With r2SCAN, we obtain for Ti3Mo2 in I4/mmm a mean atomic volume of 16.2 Å3/atom.
With PET-MAD-S 1.6 (machine-learned potential), we obtain for V<sub>4</sub>SnC<sub>2</sub>Se in P-6m2, no. 187 a mean atomic volume of 12.9 Å3/atom.